Computed values

According to Stillinger-Weber (force field), 8H-ZnS (+4.5% uniaxial strain along [0001], other dimensions held) has a total energy per atom referenced to zero strain of 12.71 meV/atom and an axial stress under uniaxial loading (tensile positive) of 4.800 GPa. At the PET-OMAD-S (machine-learned potential) level, rhombohedral Ga4AlP2As3 (R3m) (+0.5% biaxial strain in the (0001) plane) shows a total energy per atom referenced to zero strain of 0.531 meV/atom and an average in-plane stress (σxx + σyy)/2 (tensile > 0) of 0.777 GPa. At the PET-OMat-S (machine-learned potential) level, monoclinic ordered InAs0.75Sb0.25 (Cm) (+2% biaxial strain in the (001) plane) shows a total energy per atom referenced to zero strain of 5.736 meV/atom and an average in-plane stress (σxx + σyy)/2 (tensile > 0) of 1.442 GPa. According to EAM (force field), tetragonal CoFeNi2 (P4mm) (+1% uniaxial strain along [001]) has a total energy per atom referenced to zero strain of 0.213 meV/atom and an axial stress under uniaxial loading (tensile positive) of 0.743 GPa.